When TaCu5 (P-62m) (+2% uniaxial strain along [0001]) is calculated with ADP (force field) (remark: doubtful: it relaxed to a cell whose proportions differ from the given one's by over 8%), the mean atomic volume is 14.0 Å^3/atom.

When ordered Sr3Al0.5In0.5O (Fm-3m) is calculated with DFT (r2SCAN), the cell parameter a is 10.38 angstrom, the calculated density is 4.156 g/cc, the mean nearest-neighbour (NN) spacing is 2.810 angstrom, the shortest O–neighbor distance in the first coordination shell is 2.595 angstrom and the distance from oxygen to the furthest atom in its first coordination sphere is 2.595 angstrom.